{"formula": "MgHgZn₂S₄", "sg": "R3m", "xc": "r2SCAN meta-GGA", "volume [Å³ per atom]": 21.8}
{"formula": "Hg2CdSTe2", "sg": "Cm", "case": "on the lattice of Hg2ZnSTe2", "xc": "r2SCAN meta-GGA", "mean distance to the nearest neighbour [Å]": 2.590, "mean distance from the Cd site to its first shell of neighbours [Å]": 2.480}
{"formula": "TiNb2RuN4", "sg": "Pmm2", "xc": "DFT (PBEsol)", "lowest optical phonon at the zone centre (negative if imaginary) [cm⁻¹]": 128.3}
{"formula": "Pb₃Mg₂S₅", "sg": "R3̄m", "xc": "rMS-RPBEl", "calculated band gap [eV]": 0.69}
{"formula": "Hf6PtAl2", "sg": "P-62m", "case": "-3% biaxial strain in the (11-20) plane, other dimensions held", "xc": "optB86b-vdW", "density of states within about 0.2 eV of the Fermi level [states/eV per atom]": 0.838}
{"formula": "Ti3Zn2In", "sg": "P4/mmm", "xc": "SevenNet-0 (machine-learned potential)", "formation energy [eV per atom]": -0.22}
{"formula": "Ni₄PtAl₅", "sg": "P4/mmm", "xc": "r2SCAN meta-GGA", "volume [Å³ per atom]": 12.3}
{"formula": "Cu₂CdTiSTe₃", "sg": "Cm", "xc": "r2SCAN meta-GGA", "remark": "without LO-TO splitting", "highest zone-center phonon [cm⁻¹]": 385}